Calculated properties

- RhCl(CO)₂* + Si* -> Rh(CO)₂* + SiCl* on Rh (111): harmonic transition-state theory on rev-vdW-DF2 (remark: this method missed its lab check on barriers; a ligand is bound by another atom than usual) log10 of the reverse rate constant in s⁻¹ at 300 °C, per site at unit coverages 6.5
- elementary step acac* + H₂O₂* -> Hacac* + OOH* on the Pt(111) surface, Hacac: acetylacetone (enol), acac: acetylacetonate: harmonic transition-state theory on RPBE//rev-vdW-DF2 log10 of the reverse rate constant in s⁻¹ at 300 °C, per site at unit coverages 13.1
- Si₂H₆* → SiH₃SiH₂* + H* on Ir(211) with 1.6 hfac ligands per nm² preadsorbed, 1.82 nm² cell, hfac: hexafluoroacetylacetonate: harmonic transition-state theory on r2SCAN+rVV10//rev-vdW-DF2 (remark: the same calculation in rev-vdW-DF2 missed its lab check on clean surfaces' barriers; a bond is so stretched that an adsorbate may be little more than its pieces) log10 of the reverse rate constant in s⁻¹ at 300 °C, per site at unit coverages -15.6
- surface reaction AlH(CH₃)₂* + NiCl₂* ⟶ AlH(CH₃)₂Cl* + NiCl* on the Al-terminated NiAl(100) slab: harmonic transition-state theory on r2SCAN+rVV10//rev-vdW-DF2 (remark: the same calculation in rev-vdW-DF2 missed its lab check on barriers; a bond is so stretched that an adsorbate may be little more than its pieces) log10 of the reverse rate constant in s⁻¹ at 300 °C, per site at unit coverages 10.9
- SiFI₃(ads) → SiI₃(ads) + F(ads) on NiSi(010) (Ni/Si termination, b < a < c): harmonic transition-state theory on optB88-vdW//rev-vdW-DF2 (remark: the same calculation in rev-vdW-DF2 missed its lab check on barriers; an adsorbate has partly split; it probably has a faster way to split; only an estimate, as no saddle converged; a reactant or product has no intact minimum) log10 of the reverse rate constant in s⁻¹ at 300 °C, per site at unit coverages -0.2
- fragmentation of adsorbed SiH₃SiH₂SiH₂ into SiH₃SiH₂ and SiH₂ adspecies on Si-terminated Mo₅Si₃(110): harmonic transition-state theory on rev-vdW-DF2 (remark: this method missed its lab check on barriers) log10 of the reverse rate constant in s⁻¹ at 300 °C, per site at unit coverages 5.3
- bond-breaking step that turns adsorbed SiF₃I into adsorbed SiF₃ plus iodine adatom on Co/Si-terminated CoSi₂(110): harmonic transition-state theory on RPBE//rev-vdW-DF2 log10 of the reverse rate constant in s⁻¹ at 300 °C, per site at unit coverages 0.2, common logarithm of the reaction probability per molecule striking the surface from the gas at 300 °C -9.4
- SiCl₂I₂* → SiClI₂* + Cl* elementary reaction on Si-terminated ZrSi₂ ((021) facet, axes c < a < b): harmonic transition-state theory on RPBE//rev-vdW-DF2 (remark: the path may rise further; only an estimate, as no saddle converged) log10 of the reverse rate constant in s⁻¹ at 300 °C, per site at unit coverages 0.7, common logarithm of the reaction probability per molecule striking the surface from the gas at 300 °C -9.5